{"compound": "gaseous Fe(C4H6)(CO)2⁻", "system": "anion of: (butadiene)dicarbonyliron", "method": "ωB97M-V//ωB97X-D3(BJ)", "ground state multiplicity M": 2}
{"compound": "gaseous TiCl2Br⁺", "system": "cation of: bromodichlorotitanium", "method": "ωB97M-V//ωB97X-D3(BJ)", "ground state multiplicity M": 1}
{"compound": "gaseous Ru(CO)2(NH3)", "system": "name: amminedicarbonylruthenium", "method": "ωB97M-V//ωB97X-D3(BJ)", "ground state multiplicity M": 1}
{"compound": "gaseous MoCp(allyl)(CO)2", "method": "ωB97M-V//PBE0-D3(BJ)", "electronic ground-state spin multiplicity": 1}
{"compound": "gaseous Co(OH)2", "system": "name: dihydroxocobalt", "method": "ωB97M-V//ωB97X-D3(BJ)", "ground state multiplicity M": 4}
{"compound": "gaseous MoH2CpI", "method": "ωB97M-V//ωB97X-D3(BJ)", "multiplicity of the most stable spin state": 1}
{"compound": "gaseous SnI3⁺", "system": "cation of: tin triiodide", "method": "ωB97M-V//ωB97X-D3(BJ)", "ground state multiplicity M": 1}
{"compound": "gaseous WCl5(CO)", "method": "ωB97M-V//PBE0-D3(BJ)", "electronic ground-state spin multiplicity": 2}
{"compound": "gaseous CoFCl⁺", "system": "cation of: chlorofluorocobalt", "method": "ωB97M-V//ωB97X-D3(BJ)", "ground state multiplicity M": 5}
{"compound": "gaseous Ru(dmpd)2", "system": "dmpd: 2,4-dimethylpentadienyl", "method": "ωB97M-V//PBE0-D3(BJ)", "electronic ground-state spin multiplicity": 1}
{"compound": "gaseous V(NHMe)4", "method": "ωB97M-V//PBE0-D3(BJ)", "electronic ground-state spin multiplicity": 2}
{"compound": "gaseous Mo(SiH3)Br3", "method": "ωB97M-V//ωB97X-D3(BJ)", "multiplicity of the most stable spin state": 3}
{"compound": "gaseous Mo(CO)5(NCMe)", "system": "NCMe: acetonitrile", "method": "ωB97M-V//PBE0-D3(BJ)", "electronic ground-state spin multiplicity": 1}
{"compound": "gaseous IrOCl3⁻", "system": "anion of: trichlorooxoiridium", "method": "ωB97M-V//ωB97X-D3(BJ)", "remark": "a ground state's spin is unsure", "ground state multiplicity M": 2}
{"compound": "gaseous BMe(PH3)⁻", "system": "anion of: methyl(phosphine)boron", "method": "ωB97M-V//ωB97X-D3(BJ)", "ground state multiplicity M": 2}
{"compound": "gaseous Pt(acac)⁻", "system": "anion of: (acetylacetonato)platinum", "method": "ωB97M-V//ωB97X-D3(BJ)", "ground state multiplicity M": 3}